First-principles data

compound	symmetry	system	functional	remark	mean electron effective mass [m_e]
HfTi3O8	P2/m	-1.5% biaxial strain in the (001) plane	GGA-PBEsol	doubtful	0.83